{"formula": "Ta2Mo5C3N4", "sg": "P-6m2, #187", "case": "point defect B(C) (next to 3 Mo and 3 Ta), 16.7% B-doped", "xc": "r2SCAN", "unit cell dimension a [angstrom]": 2.923, "lattice parameter c [angstrom]": 19.97, "mean dopant-site bond length (CN = 6) [angstrom]": 2.278, "volumetric strain based on volume per atom [%]": 0.696}